Computed values

a-InGaZnO4:F_i, fluoride site in the -1 state, F bound to 2 In (2.08, 2.15 Å), E_F at the CB edge, ref. ½F2; HSE06 (relaxed in HSE06) (remark: a learned potential made the glass; not checked against measurements; one site in one model); energy of formation for charge state -1: -2.91 eV
one added water molecule (whole or as two hydroxyls) in amorphous In-Zn oxide (In:Zn = 1:1), at a site beside a void where it rests at charge 0 as two hydroxyls, with O bonded to Zn at 1.91 Å, Zn at 2.03 Å, In at 2.34 Å, and O bonded to Zn at 1.97 Å, In at 2.23 Å, Zn at 2.29 Å, Fermi level at the conduction band minimum, against water vapour; DD-PBE0 (remark: a learned potential made the glass; not checked against measurements, and a related check on crystals missed; without dispersion; one site in one model); energy of formation for charge state 0: -0.97 eV
single H trapped at an O vacancy in amorphous In–Zn–O with an In:Zn cation ratio of 5:1, site-averaged, E_F at the CBM, relative to ½O2 and ½H2; HSE06 (remark: a learned potential made the glass; not checked against measurements); energy of formation for charge state +1: 2.42 eV
self-trapped holes (peroxide, charge state +2) in amorphous In-Zn-O (In:Zn = 1:5), on atoms within a few Å of an O site at the VBM, initial O–Zn bond lengths 1.89, 1.91 and 1.93 Å, E_F at the CBM, relative to the pristine film; HSE06 (remark: a learned potential made the glass; not checked against measurements, and a related check on crystals missed; one site in one model); energy of formation for charge state +2: 3.27 eV
adsorbed Ti(CH3NCH2)(N(CH3)2)Cl2 on the Al-terminated Al3Ti(110) surface; rev-vdW-DF2 (remark: this method missed its lab check); ΔE_form, energy zero set by solid Ti and CH4, NH3, HCl and H2 gases: -1.49 eV
Al(CH3)3I adsorbate on the Al/Sc-terminated Al3Sc(111) facet; r2SCAN+rVV10//rev-vdW-DF2 (remark: the same calculation in rev-vdW-DF2 missed its lab check; an adsorbate has partly split); ΔE_form (ref. Al(s), CH4(g), HI(g), H2(g)): -0.56 eV
Rh(hfac)(CO) adsorbed on Rh(211), hfac: hexafluoroacetylacetonate; optB88-vdW//rev-vdW-DF2 (remark: the same calculation in rev-vdW-DF2 missed its lab check); ΔE_form, energy zero set by solid Rh and CH4, H2O, HF and H2 gases: 8.66 eV
interstitial F in amorphous Ga2O3, at a site where it rests at charge -1 as a fluoride ion, with F bonded to Ga at 2.03 Å, Ga at 2.08 Å, Fermi level at the conduction band minimum, against ½F2; HSE06 (remark: a learned potential made the glass; not checked against measurements; one site in one model); energy of formation for charge state -1: -3.47 eV
cyclo[CH(O)CH2CH2CHCHCH] surface species on ruthenium (10-15); RPBE//rev-vdW-DF2 (remark: the same calculation in rev-vdW-DF2 missed its lab check); reaction energy to form it from the gases H2O, CH4 and H2: 6.77 eV
interstitial O in a non-crystalline In-Ga-Zn mixed oxide (In:Ga:Zn = 1:2:1 by moles of metal), E_F = E_c, μ = ½E(O2), O_a–O_b peroxo species when q = 0, r(O_a–Zn) = 2.03 Å, r(O_a–In) = 2.17 Å, r(O_b–In) = 2.18, 2.25, 2.52 Å; r2SCAN (remark: a learned potential made the glass; not checked against measurements, and a related check on crystals missed; one site in one model); energy of formation for charge state 0: 0.56 eV; energy of formation for charge state -2: -1.88 eV
AlH3Cl on Ir(111); r2SCAN+rVV10//rev-vdW-DF2 (remark: the same calculation in rev-vdW-DF2 missed its lab check; a bond is so stretched that an adsorbate may be little more than its pieces); reaction energy of formation from solid aluminum, gaseous HCl and gaseous H2: -5.56 eV
V_O near the interface of SiO2 on Si0.75Ge0.25(001), Si0.75Ge0.25 lattice-matched in plane to Si, molecular O2 reference state, Fermi level at E_v of Si0.75Ge0.25, site bonded to 2 Si lying 5.6 Å into amorphous SiO2 from interface 2; HSE06 (remark: one site in one model; not checked against measurements); formation energy for a defect charge of 0: 5.69 eV
NH2(ads) on PtSi(011) (b < a < c setting) with outermost Si layer; RPBE//rev-vdW-DF2 (remark: the same calculation in rev-vdW-DF2 missed its lab check); formation energy referenced to gas-phase NH3 and H2: -0.84 eV
CH3NC(CH3)NCH on Cu(111); RPBE//rev-vdW-DF2 (remark: the same calculation in rev-vdW-DF2 missed its lab check); reaction energy to form it from the gases CH4, NH3 and H2: 7.36 eV
N occupying the oxygen site in amorphous 10:1:1 In-Ga-Zn oxide, O site originally coordinated by Zn (2.03 Å) and three In (2.13, 2.16, 2.37 Å), E_F at the CBM, referenced to ½N2 and ½O2; HSE06 (remark: a learned potential made the glass; not checked against measurements, and a related check on crystals missed; one site in one model; includes a lasting rearrangement of the glass); energy of formation for charge state +1: 4.78 eV
Ni(CH3CH(CH2)CH3)(tmeda)Cl adsorbed on Al/Ni-terminated NiAl(110), tmeda: tetramethylethylenediamine; r2SCAN+rVV10//rev-vdW-DF2 (remark: the same calculation in rev-vdW-DF2 missed its lab check); ΔE_form, energy zero set by solid Ni and CH4, NH3, HCl and H2 gases: 7.76 eV
Si(CH3)2 on Ni(111); RPBE//rev-vdW-DF2 (remark: the same calculation in rev-vdW-DF2 missed its lab check); reaction energy to form it from the gases CH4, SiH4 and H2: 0.19 eV
CH3CH2CH2C/RuAl(100) (Al-terminated); optB88-vdW//rev-vdW-DF2 (remark: the same calculation in rev-vdW-DF2 missed its lab check); formation energy referenced to gas-phase CH4 and H2: 3.74 eV
interstitial O in a non-crystalline In-Ga-Zn mixed oxide (In:Ga:Zn = 2:1:1 by moles of metal), site with a peroxide configuration at q = 0, one O bonded to two In (2.12, 2.22 Å), the other to Zn (2.01 Å) and In (2.16 Å), E_F at the CBM, referenced to ½O2; HISS (remark: a learned potential made the glass; not checked against measurements, and a related check on crystals missed; one site in one model); energy of formation for charge state 0: 0.46 eV; energy of formation for charge state -2: -1.25 eV
surface-bound SiClN(CH3)2 on silicon-terminated C54-TiSi2(111); RPBE//rev-vdW-DF2 (remark: the same calculation in rev-vdW-DF2 missed its lab check); formation energy w.r.t. CH4(g), NH3(g), SiH4(g), HCl(g) and H2(g): 1.35 eV
N on O's site in amorphous In-Zn oxide (In:Zn = 1:3), at an O site originally bonded to Zn at 1.93 Å, Zn at 2.02 Å, Zn at 2.03 Å, In at 2.11 Å, Fermi level at the conduction band minimum, against ½N2 and ½O2; DD-PBE0 (remark: a learned potential made the glass; not checked against measurements, and a related check on crystals missed; one site in one model); energy of formation for charge state +1: 5.33 eV; energy of formation for charge state -1: 3.36 eV
F occupying the oxygen site in amorphous 1:1:2 In-Ga-Zn oxide, E_F = E_C, relative to ½F2 and ½O2, O site with neighbors Zn (1.94 Å), Zn (2.00 Å), In (2.12 Å) and Ga (2.14 Å) in the pristine host; HSE06 (remark: a learned potential made the glass; not checked against measurements; one site in one model; includes a lasting rearrangement of the glass); energy of formation for charge state +1: -0.51 eV
interstitial F in a non-crystalline In-Ga-Zn mixed oxide (In:Ga:Zn = 5:1:6 by moles of metal), at a site where it rests at charge -1 as a fluoride ion, with F bonded to Ga at 1.89 Å, Zn at 2.04 Å, In at 2.51 Å, Fermi level at the conduction band minimum, against ½F2; r2SCAN (remark: a learned potential made the glass; not checked against measurements; one site in one model); energy of formation for charge state -1: -2.29 eV
BH2 adsorbed on Mo(110) with an B precoverage of 23.2 nm⁻², supercell area of 1.12 nm²; optB88-vdW//rev-vdW-DF2 (remark: the same calculation in rev-vdW-DF2 missed its lab check on clean surfaces; an adsorbed state may be short-lived); formation energy referenced to gas-phase BH3 and H2: -1.59 eV; adsorption energy difference from the bare surface (positive if weaker): 0.72 eV
N dopant at the O site of amorphous Ga-Zn-O with cation ratio Ga:Zn = 2:1, O site, originally CN = 3 with r(O–Ga) = 1.83, 1.94 Å and r(O–Zn) = 2.09 Å, E_C − E_F = 0, w.r.t. ½N2 and ½O2; HISS (remark: a learned potential made the glass; not checked against measurements, and a related check on crystals missed; a single hole may be bound too weakly; one site in one model); energy of formation for charge state 0: 5.04 eV
interstitial Cl in amorphous In-Ga-Zn oxide (In:Ga:Zn = 1:3:6), mean over sites, Fermi level at the conduction band minimum, against ½Cl2; DD-PBE0 (remark: a learned potential made the glass; not checked against measurements); energy of formation for charge state -1: -1.64 eV
O interstitial in amorphous In-Ga-O (In:Ga = 1:1), mean over 6 sites with 1 In + 2 Ga around the defect's anion, Fermi level at the conduction band minimum, against ½O2; HSE06 (remark: a learned potential made the glass; not checked against measurements, and a related check on crystals missed); energy of formation for charge state -2: -0.57 eV
CH2CHC/Al3Ta(110) (Al-terminated); rev-vdW-DF2 (remark: this method missed its lab check); formation energy referenced to gas-phase CH4 and H2: 3.52 eV
CNH on a tetragonal MoSi2(110) surface terminated by both Mo and Si atoms; optB88-vdW//rev-vdW-DF2 (remark: the same calculation in rev-vdW-DF2 missed its lab check); reaction energy to form it from the gases CH4, NH3 and H2: 1.56 eV
interstitial O in a non-crystalline In-Ga-Zn mixed oxide (In:Ga:Zn = 4:2:3 by moles of metal), peroxide-type site, coordination in charge state 0: O_a (Ga 1.92 Å, Zn 2.08 Å), O_b (Zn 1.94 Å, Zn 1.99 Å), Fermi level: CBM, reference: ½O2; HSE06 (remark: a learned potential made the glass; not checked against measurements, and a related check on crystals missed; one site in one model); energy of formation for charge state 0: 1.09 eV; energy of formation for charge state -2: -0.52 eV
CH3N(C)CHC adsorbed on Co(0001); optB88-vdW//rev-vdW-DF2 (remark: the same calculation in rev-vdW-DF2 missed its lab check); reaction energy to form it from the gases CH4, NH3 and H2: 4.74 eV
CHNH2 on W(110); RPBE//rev-vdW-DF2 (remark: the same calculation in rev-vdW-DF2 missed its lab check); reaction energy to form it from the gases CH4, NH3 and H2: 0.92 eV